First-principles data

CaPt3P [P4/nmm], (201) surface, ending in P over Pt by r2SCAN meta-GGA => average surface stress (fxx + fyy)/2 (positive in tension) 1.6 N/m